With LDA, we obtain for Va_Ta[0] in TiTaNbIr (F-43m) (32-atom host supercell) a N(E) within ~0.4 eV of E_F of 0.852 states/eV per atom. Calculations on a neutral C interstitial in Ti8GaC4 (I4/m) (26-atom cell) with HLE17 yield a N(E) within ~0.4 eV of E_F of 0.669 states/eV per atom. With r²SCAN, we obtain for Zn substituting for Si in HfWSi (Pnma) (1 in 8) a N(E) within ~0.4 eV of E_F of 0.301 states/eV per atom. Calculations on beta-dichromium nitride with HSE06 yield a N(E) within ~0.4 eV of E_F of 0.621 states/eV per atom. With PBEsol, we obtain for Va_Ta[0] (site 3 of 3) in Ta6Nb5 (C2/m) (33-atom host supercell) a N(E) within ~0.4 eV of E_F of 1.300 states/eV per atom. Calculations on a neutral Pd vacancy (site 3 of 3) in Pd3NiSi4 (Pm) (32-atom cell) with PBEsol yield a N(E) within ~0.4 eV of E_F of 0.286 states/eV per atom. Calculations on Sc2NO (R-3m) with r2SCAN-L yield a N(E) within ~0.4 eV of E_F of 0.272 states/eV per atom. Calculations on Ga_Si (8-fold site) in V3Ni4Si4 (Immm) (on 1 of 12 sublattice sites) with BLYP yield a N(E) within ~0.4 eV of E_F of 0.861 states/eV per atom, a spin polarization P close to the Fermi level of 8.61 %, a total spin moment per cell of 3.964 μ_B and a largest atomic spin magnetic moment of 0.553 μ_B. Calculations on Pt4Ni (I4/m) with r²SCAN yield a N(E) within ~0.4 eV of E_F of 1.109 states/eV per atom, a spin polarization P close to the Fermi level of -29.25 % and a largest atomic spin magnetic moment of 1.068 μ_B. Calculations on Ni_Pd (site 2 of 2) in YPd4P2 (C2/m) (on 1 of 16 sublattice sites) with HISS yield a N(E) within ~0.4 eV of E_F of 0.268 states/eV per atom. With LDA, we obtain for Ir_Sn in Cu3Sn (P6_3/mmc) (on 1 of 6 sublattice sites) a N(E) within ~0.4 eV of E_F of 0.346 states/eV per atom. Calculations on Ca2Al3Si4 (P2_1) with HSE06 yield a N(E) within ~0.4 eV of E_F of 0.288 states/eV per atom. With sX-LDA, we obtain for Ti2WAl (Fm-3m) (remark: doubtful: the average over energy may be far from the value at the Fermi level itself, and can even change the other way) a N(E) within ~0.4 eV of E_F of 0.525 states/eV per atom. Calculations on LaVN2 (P3_1) with HSE06 yield a N(E) within ~0.4 eV of E_F of 0.447 states/eV per atom. With HSEsol, we obtain for Va_La[0] (14-fold site) in La9In3C2 (P-3m1) (28-atom host supercell) a N(E) within ~0.4 eV of E_F of 0.601 states/eV per atom. Calculations on Pt_Fe in L12 Fe3Ga (Pm-3m) (with 16.7% platinum) with PBEsol yield a N(E) within ~0.4 eV of E_F of 0.666 states/eV per atom, a spin polarization P close to the Fermi level of -49.38 %, a total spin moment per cell of 12.08 μ_B and a largest atomic spin magnetic moment of 2.497 μ_B. Calculations on Si substituting for C (site 1 of 2) in V3W4C2N5 (P3m1) (25% Si) with rev-vdW-DF2 yield a N(E) within ~0.4 eV of E_F of 0.376 states/eV per atom. With optB88-vdW, we obtain for Hf3Zr3ZnBi2 (P31m) a N(E) within ~0.4 eV of E_F of 0.674 states/eV per atom. Calculations on In_Ge (next to 1 C) in SnGe4C (Cm) (with 6.25% indium) with HSE06 yield a N(E) within ~0.4 eV of E_F of 0.092 states/eV per atom. Calculations on Pb_Bi in Pt5GaBi (P4/mmm) (on 1 of 4 sublattice sites) with LDA yield a N(E) within ~0.4 eV of E_F of 0.427 states/eV per atom. Calculations on Co substituting for Fe (site 2 of 2) in Fe2TlSnO6 (R3) (1 in 8) with r2SCAN+rVV10 (remark: doubtful: the cells may differ in a second way, such as a distortion that only some of them made, so their differences needn't come from the stated change) yield a N(E) within ~0.4 eV of E_F of 0.336 states/eV per atom, a spin polarization P close to the Fermi level of 6.41 % and a total spin moment per cell of 1.372 μ_B. Calculations on Va_Zn[0] in Ti2Ni9Zn (P4/mmm) (48-atom host supercell) with r²SCAN yield a N(E) within ~0.4 eV of E_F of 0.651 states/eV per atom, a spin polarization P close to the Fermi level of -43.70 %, a total spin moment per cell of 6.564 μ_B and a largest atomic spin magnetic moment of 0.591 μ_B. Calculations on Hf2Ta2Te3SSe4 (Cm) with HSE06+D3(BJ) yield a N(E) within ~0.4 eV of E_F of 0.311 states/eV per atom. Calculations on MoCuAl4 (P4/mmm) with vdW-DF3-opt2 yield a N(E) within ~0.4 eV of E_F of 0.508 states/eV per atom. With EV93, we obtain for Sr2Ag4ZnSn3 (C222) a N(E) within ~0.4 eV of E_F of 0.441 states/eV per atom. With PBEsol, we obtain for Ti6NO (R-3) a N(E) within ~0.4 eV of E_F of 0.731 states/eV per atom. With PBEsol+SOC, we obtain for Sb_Ni in face-centered cubic nickel (on 1 of 27 sublattice sites) a N(E) within ~0.4 eV of E_F of 1.523 states/eV per atom, a largest atomic spin magnetic moment of 0.628 μ_B and a largest single-atom μ_orb (magnitude) of 0.049 μ_B. Calculations on Ni_Au in L12 AuCu3 (Pm-3m) (on 1 of 8 sublattice sites) with HISS yield a N(E) within ~0.4 eV of E_F of 0.201 states/eV per atom. Calculations on O substituting for N (site 3 of 4) in Ti2W5C3N4 (P3m1) (8.33% O) with r²SCAN yield a N(E) within ~0.4 eV of E_F of 0.351 states/eV per atom. Calculations on Au_Sn in NiAs-type SnCu (on 1 of 16 sublattice sites) with PBEsol yield a N(E) within ~0.4 eV of E_F of 0.321 states/eV per atom. Calculations on Zr5Ti3N4 (Pmm2) with r²SCAN yield a N(E) within ~0.4 eV of E_F of 0.497 states/eV per atom. Calculations on a neutral Ge vacancy in Ta2Mn3Ge (P63/mmc) (36-atom cell) with HSE12s yield a N(E) within ~0.4 eV of E_F of 0.599 states/eV per atom, a spin polarization P close to the Fermi level of 10.02 %, a total spin moment per cell of 58.11 μ_B and a largest atomic spin magnetic moment of 3.902 μ_B.